Computed values

With PET-OMAD-S (machine-learned potential), we obtain for indium metal (Pmmn) (at a pressure of 1 GPa) a ΔH relative to Pm-3m of -130.7 meV/atom.

With GGA-PBE, we obtain for tetragonal barium titanium oxide (P4mm) (at a pressure of 4 GPa) a ΔH relative to Pm-3m of -4.96 meV/atom.